DFT results

compound	symmetry	method	effective magnetic moment of the free f ion at 300 K [Bohr magnetons]
Sm4N2Se3	C2/m	the free ion's multiplets	1.6